Task: estimate the r²SCAN result for Ti3VN4 [Cmmm] (-0.75% biaxial strain in the (001) plane).
Answer: volume per atom 9.2 Å^3/atom

Q: What does PBEsol give for NiAs-type SnIr?
A: The density of states N(E) averaged over approximately EF ± 0.2 eV is 0.391 states/eV per atom, the average band velocity magnitude at EF is 7.799 10⁵ m/s, the modulus of rigidity (Hill average) is 59.48 GPa, the VRH Young's modulus is 160.2 GPa, the stiffness matrix element C11 is 208.0 GPa and the stiffness matrix element C12 is 148.1 GPa.

Task: estimate the EAM (force field) result for W5Mo2 [R-3m, no. 166] (keeping the Ta2W5 lattice).
Answer: stiffness matrix element C44 140.2 GPa, Poisson's ratio νH in the Hill approximation 0.279, longitudinal wave speed cL in a polycrystal 5.266 km/s, shear sound speed (polycrystalline) 2.916 km/s and θD from elastic constants 380.8 K

Task: estimate the PBEsol result for Hg2ZnTe3 [P-3m1].
Answer: volume per atom 25.6 Å^3/atom